First-principles data

When Na2Ti2As2O (I4/mmm) is calculated with revPBE, the E_form is -1.2 eV/atom.